Calculated properties

formula, case, theory, remark, TS bond length of the new H-F bond [Å], TS bond length of the new W-O bond [Å], saddle-point distance R(O···H) of the bond broken in the reaction [Å], saddle-point distance R(W···F) of the bond broken in the reaction [Å], TS imaginary frequency (lower bound) [1/cm]
"hydroxylated monoclinic ZrO2(-111), with 4.5 bridging OH per nm²", "reaction O-H* + WF6 → O-WF5* + HF (first ligand exchange), 1.33 nm² cell", r2SCAN+rVV10, other bonds change too, 1.11, 1.91, 1.25, 2.24, 584